Computed values

Formula & Symmetry & Theory & Net magnetic moment [μB/atom] \\
\hline
LiAg3Te2 & Pc & r²SCAN & 0.00 \\
BeAuF3 & I212121 & r²SCAN & 0.00 \\
Ag$_2$ZrBr$_6$ & P$\bar{3}$1m & r2SCAN+rVV10 & 0.00 \\
ZnNbCl$_7$ & P1 & r2SCAN+D4 & 0.00 \\
Na$_2$AgAuF$_4$ & P2/m & r²SCAN & 0.00 \\
Pb$_2$HfTiO$_6$ & I4mm & HSE & 0.00 \\
thorium diselenide & Pnma & rev-vdW-DF2 & 0.00 \\
ZrGe$_2$O$_6$ & C2 & r²SCAN & 0.00 \\